Computed values

* AuNi₃Sn₄ in P2/m, No. 10: PW91 min. optical phonon freq. at Γ (imag. as negative) 50.13 1/cm
* SnSi₅Ge₆ in C2, No. 5: GFN1-xTB (tight binding) reciprocal of the direction-averaged inverse hole effective mass 0.176 mₑ, G_VRH 36.04 GPa, E_VRH 93.31 GPa, Voigt-Reuss-Hill Poisson ratio ν_VRH 0.294, Vickers hardness (empirical model) 5.442 GPa
* In₂WO₆ in P4₂/mnm, No. 136, +1% (001) biaxial strain: DFT (PBE) volume per atom 12.9 Å³/atom
* CsCl in Pm3̄m, No. 221: DFT (LDA) relative permittivity εr (electronic contribution, averaged over directions) 3.155 [experimental value: electronic permittivity 2.6 (CsCl type, infrared reflectivity oscillator fit)]